Simulation summary

Task: estimate the r2SCAN on HSE06 geometries result for Os at the Si position in β-Si3N4 (charge -1, spin 1/2, about Cs symmetry, nucleus: N with 2 Si at 1.66 to 1.68 Å and 1 Os at 2.01 Å, 2.01 Å from the atom with the most spin, mean of 2 alike).
Answer: quadrupole coupling eQVzz/h of ¹⁴N -1.88 MHz and net spin on the atom (in its Voronoi cell) 0.075 electrons

Q: What does r2SCAN on HSE06 geometries give for the Mg–Mg complex (Mg_B–Mg_B) in B1 N1 (F-43m) (charge 0, spin 1, about C2v symmetry, nucleus: N with 4 B at 1.54 to 1.58 Å, 2.38 Å from the atom with the most spin, mean of 4 alike) (remark: probably depends on the cell's size)?
A: The quadrupole coupling eQVzz/h of ¹⁴N is 0.41 MHz and the net spin on the atom (in its Voronoi cell) is 0.038 electrons.

Q: What does HSE give for Ta at the Al position in wurtzite AlN (P63mc) (charge -1, spin 3/2, about Cs symmetry, nucleus: N with 3 Al at 1.82 to 1.86 Å and 1 Ta at 2.08 Å, 2.08 Å from the atom with the most spin, mean of 2 alike) (remark: sensitive to the k-mesh; the sign means little, as η is near 1)?
A: The quadrupole coupling eQVzz/h of ¹⁴N is 0.20 MHz and the field-gradient asymmetry η is 0.94.

Task: estimate the r2SCAN on HSE06 geometries result for the As–H complex (As_N–H_i) in wurtzite GaN (charge 0, spin 1/2, about Cs symmetry, nucleus: N with 4 Ga at 1.94 to 1.95 Å, 4.82 Å from the atom with the most spin, mean of 2 alike) (remark: this charge is never the stable one).
Answer: quadrupole coupling eQVzz/h of ¹⁴N -0.12 MHz and net spin on the atom (in its Voronoi cell) 0.006 electrons